First-principles data

Pb7SSe4Te2 (space group R-3m, rhombohedral), [11-20] axis strained uniaxially by +1.6% / HSE06 / calculated minimum direct energy gap: 0.922 eV